First-principles data

monoclinic InGaP$_2$(010) slab in Cm, 8.0 Å slab by PBEsol+D3(BJ) => valence band maximum below the vacuum level 5.24 eV
tetragonal Cu$_3$FeS$_4$ in I$\bar{4}$2m by hybrid DFT (HSE06) => highest spin magnetic moment among all atomic sites 3.520 μ_B
hexagonal PdAg$_3$(10$\bar{1}$0) slab in P6$_3$/mmc, 9.8 Å slab by HISS => work function 4.40 eV
tetragonal Ag$_2$Cu$_3$ in P4$_2$/m, Cd dopant on a Cu site (CdCu) (next to 6 Ag and 6 Cu), 1 out of 18 by DFT-PBEsol => lattice parameter along the a axis 5.991 angstrom, unit cell dimension c 3.843 angstrom, average distance from the impurity site to the 12 nearest atoms 2.759 angstrom, volume change per atom 2.000 %
monoclinic Pb$_5$SnSe$_3$Te$_3$ in Cm, neutral Sn-on-Te antisite (SnTe) (site 1 of 3), supercell of 36 atoms by DFT-PBEsol (remark: doubtful) => total spin magnetic moment of the cell 0.097 μ_B, highest spin magnetic moment among all atomic sites 0.018 μ_B
tetragonal MgGeP$_2$ in P$\bar{4}$m2 by hybrid DFT (HSE06) => computed maximum gap around the Fermi energy 1.066 eV, computed HOMO-LUMO gap 1.066 eV; vs experiment: MgGeP2 (sphalerite, F-43m): band gap 2.0 eV
Pt2SnBi in P-6m2 by DFT (r2SCAN) => lattice parameter along the a axis 4.256 angstrom, unit cell dimension c 5.512 angstrom
tetragonal Al$_2$BP$_2$As(100) slab in I$\bar{4}$m2, 9.1 Å slab by DFT-PBEsol => work function 5.00 eV
HP3-SiS$_2$, Mg dopant on a Si site (MgSi), 1 out of 8 by DFT (LDA) (remark: doubtful: the moment doesn't fit the electron count, so bands are partly filled on this k-mesh) => total spin magnetic moment of the cell 1.846 μ_B, highest spin magnetic moment among all atomic sites 0.151 μ_B
tetragonal Cu$_3$SbSe$_4$ in I$\bar{4}$2m by DFT (r2SCAN) (remark: doubtful: it includes the strain energy of another functional's geometry) => ΔH$_f$ -0.24 eV atom⁻¹; vs experiment: formation enthalpy -178.6 kJ/mol (298 K, EMF)
YCoSi in P4/nmm, (100) surface, 9.8 Å film by BEEF-vdW => DOS near E$_F$ (about ±0.2 eV) 0.623 states/eV per atom
Rh4PdGa5 in P4/mmm, (110) surface, 8.4 Å film by DFT-PBEsol => work function 4.86 eV
AlB2-type CrB$_2$, Re dopant on a Cr site (ReCr), 1 out of 8 by v2-sregTM => DOS near E$_F$ (about ±0.4 eV) 0.483 states/eV per atom, DOS spin polarization near E$_F$ 33.67 %, total spin magnetic moment of the cell 12.69 μ_B, highest spin magnetic moment among all atomic sites 1.918 μ_B
orthorhombic HfCo$_6$Ga$_5$(010) slab in Cmmm, 6.1 Å slab by HISS (remark: doubtful) => work function 4.52 eV
orthorhombic KSrBrI$_2$ in Cmcm, S dopant on a Br site (SBr), x_S = 16.7% by hybrid DFT (HSE06) => computed maximum gap around the Fermi energy 2.964 eV, computed HOMO-LUMO gap 1.788 eV, total spin magnetic moment of the cell 1 μ_B, highest spin magnetic moment among all atomic sites 0.800 μ_B
tetragonal LaNi$_4$Zn$_2$ in I4/mmm by DFT-PBEsol => lowest zone-centre optic mode frequency (negative when imaginary) 94.32 1/cm